Simulation summary

According to BEEF-vdW, β-W-type Nb3In has a near-Fermi-level density of states (DOS, window half-width ≈ 0.4 eV) of 1.337 states/eV per atom.
At the r²SCAN+SOC level, the C_{N} defect (site 5 of 8) in Cr1 Mo2 N4 W1 (P3m1) (12.5% C-doped) (remark: doubtful: the average over energy may be far from the value at the Fermi level itself, and can even change the other way) shows a near-Fermi-level density of states (DOS, window half-width ≈ 0.4 eV) of 0.394 states/eV per atom.